Simulation summary

At the PBEsol ΔSCF on r²SCAN+rVV10 geometries level, a Cl atom (bonded to Al, and to In of the surface) of intact adsorbed AlCl3 on bare amorphous InGaZnO4 (coverage 0.86 per nm²) (remark: not checked against measurements; one small patch, and a learned potential made the glass) shows a core-level Cl 2p3/2 binding-energy shift (relative to Cl bonded to Al in gaseous AlCl3) of -1.72 eV.

According to r²SCAN+rVV10, Ca and Zr co-doped wurtzite Al<sub>0.75</sub>Sc<sub>0.25</sub>N (2.08% and 2.08% of cation sites, respectively) (stress-free, single Al<sub>34</sub>Sc<sub>12</sub>ZrCaN<sub>48</sub> special quasirandom structure, collective polarization reversal through the hexagonal-BN-like intermediate) has a mean travel of the anions relative to the cations of 1.088 Å and an effective charge of an anion over its travel of -3.00 e.

According to B2GP-PLYP-D3(BJ)//ωB97X-D3(BJ), the gas-phase dissociative electron attachment e⁻ + GeMe3(NC4H8) → GeMe3⁻ + NC4H8 (ligand: pyrrolidino) (remark: not checked against measurements) has a thermochemical threshold energy at 0 K of 2.13 eV.

At the r²SCAN+rVV10 level, the reaction O-Hf(NEtMe)3* + H2O → O-Hf(NEtMe)2(OH)* + HNEtMe (co-reactant's ligand exchange; following O-H* + Hf(NEtMe)4 → O-Hf(NEtMe)3* + HNEtMe; the grafted Hf is bonded to two O of the surface) on monoclinic HfO<sub>2</sub>(-111) ALD starting surface with 2.3 terminal hydroxyls and 2.3 bridging hydroxyls (OH) per nm² (surface cell area 1.31 nm²) shows a Bader charge of the reacting Hf atom at the transition state of 2.56 e, a Bader charge of the reacting N atom at the transition state of -1.24 e, a Bader charge of the reacting O atom at the transition state of -1.23 e and a Bader charge of the reacting H atom at the transition state of 0.57 e.

According to RPBE ΔSCF on r²SCAN+rVV10 geometries, an N atom (in C2H5N; bonded to 2 C, and to 2 Ru of the surface) of the adsorbed product of the step NMe2* → MeN=CH2* + H* (earlier: NMe2 is adsorbed alone) on bare Ru(0001) (coverage 0.99 per nm²) (remark: its lab check passed, but had no case like this; the product may have lower forms) has a core-level N 1s binding energy (from the Fermi level, calibrated to one measured line) of 398.18 eV.

At the r²SCAN+rVV10 with PBEsol's Born charges and ε∞ level, TiO<sub>2</sub> in the anatase structure ((100) film at -1% biaxial strain, space group Imma, the ideal anatase cell's axes, single domain at 0 K and fixed strain) (remark: this method missed its lab check) shows a permittivity between fields of ±1 MV/cm (normal to the film) of 63.8, a polarization induced by 1 MV/cm (normal to the film) of 5.56 μC/cm² and an energy density stored at 1 MV/cm (normal to the film) of 2.75 J/cm³.

At the B2GP-PLYP-D3(BJ)//ωB97X-D3(BJ) level, the gas-phase dissociative electron attachment e⁻ + InH2(SMe) → InH2⁻ + SMe (remark: not checked against measurements) shows a thermochemical threshold energy at 0 K of 1.80 eV.

At the HSE06 (relaxed in HSE06) level, the F_O defect in a-Ga-Zn-O (Ga/Zn = 5/1) (site: O, original bonds: O–Ga 1.81 Å, O–Ga 1.87 Å, O–Ga 1.96 Å) (remark: a learned potential made the glass; not checked against measurements; one site in one model; includes a lasting rearrangement of the glass) shows a transition level below conduction band (+1/-1) of -0.05 eV.

At the ωB97M-V//ωB97X-D3(BJ) level, gaseous SnH2(thf) (name: dihydrido(tetrahydrofuran)tin) (remark: not checked against measurements) shows a vertical ionization energy of 7.70 eV, an adiabatic ionization energy (the cation is in loosely held pieces) of 6.69 eV, an adiabatic electron affinity (the anion is in loosely held pieces) of 0.73 eV and an anion vertical detachment energy (the anion is in loosely held pieces) of 1.39 eV.

At the r²SCAN molecular dynamics level, one impact of a neutral 35 eV Ar atom on Si(100)-(2×1), with one Cl on each dimer atom (incident along the normal, aimed at a point 0.1 Å from the highest Si atom, on a line that passes 0.75 Å from Cl 1.9 Å above the top and 0.10 Å from Si at the top, slab at 0 K, depths below the host's highest atom, negative above it) (remark: one trajectory, not a mean) shows a kinetic energy of the projectile (at 1 fs) of 35.01 eV, a kinetic energy of the projectile (at 6 fs) of 34.94 eV, a kinetic energy of the projectile (at 11 fs) of 33.91 eV, a kinetic energy of the projectile (at 16.2 fs) of 27.85 eV, a kinetic energy of the projectile (at 21.1 fs) of 16.19 eV and a kinetic energy of the projectile (at 22.6 fs) of 13.40 eV.

At the HSE06 on r²SCAN geometries level, a Zn atom (bonded to 4 O at 1.91 to 2.31 Å) in a-InGaZnO (In:Ga:Zn = 1:1:2) (defect-free, melt-quenched sample 5) (remark: such values missed their lab check; a learned potential made the glass) shows a quadrupole coupling C_Q of ⁶⁷Zn of 36.9 MHz.

According to ωB97M-V//r²SCAN+rVV10, bis(ethylcyclopentadienyl)ruthenium adsorbed on a full inhibitor layer of 1,2,4-triazole (bound by triazole + OH* → C2H2N3* + H2O; 3.4 per nm²), less one molecule per cell, on a-SiO<sub>2</sub> (4.1 OH/nm²) (1.45 nm² surface unit cell) (remark: not checked against measurements; one patch of a glass that a learned potential made; the slab has a lower form) has a molecular adsorption energy (negative if bound) of -0.98 eV.

According to hybrid DFT (HSE06), the N_O defect in a-In-Zn-O (In/Zn = 5/1) (O site originally coordinated by Zn (2.07 Å) and three In (2.16, 2.19, 2.33 Å), E<sub>F</sub> at the CBM, referenced to ½N<sub>2</sub> and ½O<sub>2</sub>) (remark: a learned potential made the glass; not checked against measurements, and a related check on crystals missed; one site in one model; includes a lasting rearrangement of the glass) has a formation energy (charge +1) of 4.89 eV.

At the transition-state theory on optB88-vdW//r²SCAN+rVV10 level, the reaction C4H9S* + H2O → BuSH + OH* at a full inhibitor layer of butanethiol (bound by BuSH → C4H9S* + ½ H2; 6.1 per nm²) on pristine Cu(111) (1.48 nm² surface unit cell, gas-phase pressure of 10 Pa) (remark: r2SCAN+rVV10 missed its lab check on layers' densities and losses; a higher saddle may lie on the way) shows a log10 of the reverse rate constant in s⁻¹ (250 °C) of 12.4 and a log10 of the reaction probability per collision (250 °C) of -13.8.

According to DD-RSH-CAM, a Pt atom occupying a Cd lattice site (Pt<sub>Cd</sub>) in zinc blende CdTe (remark: spin-orbit coupling matters here, and is left out; less sure for a partly filled d or f shell; a charge may not be stable) has a transition level above valence band (-1/-2) of 1.91 eV and a transition level below conduction band (-1/-2) of 0.06 eV.

According to r²SCAN+rVV10, the removal of one surface atom as MoF4(g) on F/Mo(100) with 30.3 F atoms nm⁻² adsorbed on the originally clean surface (surface unit cell of 0.79 nm²) (remark: not checked against measurements; a rebuilt layer, which a real surface needn't reach; an upper bound; its electronic state is in doubt; r2SCAN+rVV10's magnetism here may be an artefact) has a removal energy (at the easiest site found, with any ligands taken from the surface) of 2.74 eV.